First-principles data

formula & symmetry & case & method & remark & result \\
\hline
Ga₂GeO₅ & Cmcm, no. 63 & magnesium replacing gallium & r²SCAN with HSE06 band edges & further charges may be stable & transition level above valence band (0/-1) 1.39 eV; transition level below conduction band (0/-1) 3.16 eV \\
HfZrO₄ & Pc, no. 7 & complex of aluminum replacing zirconium and strontium replacing hafnium, ordered alloy & r2SCAN & the host may rearrange around Al_Zr–Sr_Hf(-1) & transition level above valence band (-1/-3) 0.97 eV \\
bismuthinite (Bi2S3) & Pnma & S vacancy, site 4c at 0.21 0.25 0.31 & HSE06 & further charges may be stable & transition level above valence band (+2/0) 1.59 eV; transition level below conduction band (+2/0) 0.39 eV \\
Sr₃YRhO₆ & R3̄c, no. 167 & neutral vacancy on the oxygen sublattice, O-rich limit & r2SCAN & - & unrelaxed formation energy 5.38 eV; change of net moment 0.0 μB \\